DFT results

crystal  case  functional  remark  calculated mean energy of the majority-spin Ti d level in the gap (above the valence band edge) [eV]  calculated bottom of the majority-spin Ti d level in the gap (above the valence band edge) [eV]  calculated top of the majority-spin Ti d level in the gap (above the valence band edge) [eV]  filling of the majority-spin Ti d level in the gap [%]  share on Ti of the majority-spin Ti d level in the gap [%]
β-Ga2O3:Ti (C2/m, [Ti] = 9.5×10²⁰ cm⁻³, on 2.5% of Ga sites)  periodic supercell, dopant charge state q = 0, site next to 6 O, undoped r2SCAN cell parameters, SOC not included  TASK on r2SCAN geometries  not checked against measurements  3.93  3.92  3.93  99  89